{"formula": "amorphous InGaZnO4", "case": "O atom (bonded to 1 In, 2 Ga and 1 Zn; 2.70 Å from the defect) at an O vacancy (charge 0; the missing O was bonded to 2 Ga and 1 Zn; nearest metals Ga at 1.3 Å, Zn at 1.9 Å, Ga at 2.5 Å, Ga at 3.1 Å and Zn at 3.4 Å)", "xc": "HSE06 on r2SCAN geometries", "remark": "such values missed their lab check; a learned potential made the glass", "¹⁷O quadrupole coupling constant (C_Q) [MHz]": 2.89}